DFT results

Task: estimate the r²SCAN+rVV10 on r²SCAN geometries result for cleavage along the (111) plane of ZrC (Fm-3m) (cut between atomic planes 1.36 Å apart, with Zr outermost on one side and C on the other) (remark: not checked against measurements; r2SCAN probably overstates the clean faces' magnetism).
Answer: unrelaxed cleavage energy (total for both faces) 10.94 J m⁻² and σ_max of the rigid traction–separation curve (estimated at the r²SCAN peak position) 67.9 GPa

Q: What does DFT-r2SCAN give for the Mo/MoO2/Mo via interface, bcc (110) on both sides, with ≈14 Å of melt-quenched MoO2 (mean of 3 small samples, listed from the bottom up, close-packed rows parallel) (remark: this method missed its lab check; a learned potential made the glass)?
A: The rigid W_sep at the weakest rigid cut is 2.52 J m⁻² and the relaxed work of separation at the weakest rigid cut is 1.28 J m⁻².

Q: What does DFT-r2SCAN give for the hcp Ru(0001) / about 5 Å of melt-quenched TaN / hcp Ru(0001) junction (mean of 3 small samples, listed from the bottom up, close-packed rows parallel) (remark: this method missed its lab check; a learned potential made the glass)?
A: The rigid W_sep at the weakest rigid cut is 4.41 J m⁻² and the relaxed work of separation at the weakest rigid cut is 2.04 J m⁻².

Q: What does RPBE give for the L12 Al3Sc(111) / about 5 Å of melt-quenched TaN / L12 Al3Sc(111) junction (the lowest in energy of 3 small samples, listed from the bottom up, close-packed rows parallel, the two leads aligned) (remark: the same calculation in r2SCAN missed its lab check; a learned potential made the glass; the film has reacted with the leads)?
A: The rigid W_sep at the weakest rigid cut is 2.23 J m⁻², the rigid work of separation (between the lower Al3Sc and the TaN) is 3.57 J/m² and the rigid work of separation (between the TaN and the upper Al3Sc) is 3.75 J/m².